First-principles data

r²SCAN+rVV10 gives amorphous In18Ag14Te68 (remark: a learned potential made the glass; its conductivities tend to be high) a Cahill-Pohl minimum thermal conductivity at 300 K of 0.28 W/m·K, a high-temperature limit of the Cahill-Pohl minimum thermal conductivity of 0.28 W/m·K, a speed of sound (longitudinal) of 2.52 km/s and a shear wave speed of 1.33 km/s. r²SCAN+rVV10 gives amorphous Ge11Se81S8 (remark: a learned potential made the glass) a harmonic phonon specific heat at 500 K of 0.328 J g⁻¹ K⁻¹ and a harmonic phonon specific heat at 600 K of 0.330 J g⁻¹ K⁻¹.